Calculated properties

1. W2B(001) (I4/mcm)/CuAlO2(10-10) (P63/mmc): r2SCAN+rVV10 with HSE06 band edges (remark: this method failed a lab check: a barrier's change between two metals on one substrate) electron barrier 1.85 eV, hole barrier 1.65 eV